DFT results

compound, space group, system, lab value, method, result
Al5In2As7, "I-4m2, #119", biaxially strained by +3% in the (110) plane, -, PET-MAD-S 1.6 (machine-learned potential), volume 25.0 Å³/atom
Al6Cu2Rh, "P2/m, #10", -, -, PET-OMAD-S (machine-learned potential), shear modulus (Hill average) 53.04 GPa; Young's modulus (Hill average) 136.5 GPa; Poisson's ratio (Hill average) 0.286; longitudinal speed of sound in a polycrystal 6.277 km/s; transverse speed of sound in a polycrystal 3.434 km/s; elastic Debye temperature 451.7 K
MnS (manganese sulfide), "I-4m2, #119", biaxially strained by -1% in the (001) plane, "unstrained MnS (α, Fm-3m): ordered moment = 5 μB (for Mn, low temperature, neutron diffraction)", PBEsol, "largest spin moment on one atom 3.737 μB; energy relative to the unstrained cell 0.880 meV/atom; mean in-plane stress, positive in tension -0.596 GPa"
ordered Hg0.5Zn0.5S, "R3m, #160", biaxially strained by +3% in the (0001) plane, -, LDA, "energy relative to the unstrained cell 13.32 meV/atom; mean in-plane stress, positive in tension 3.222 GPa"